Computed values

We ran r2SCAN+SOC on Ta3NbRu2 [P-1] (remark: doubtful: it includes the strain energy of another functional's geometry) and found that its total energy with respect to the Amm2-ordered phase is -1.414 meV atom⁻¹.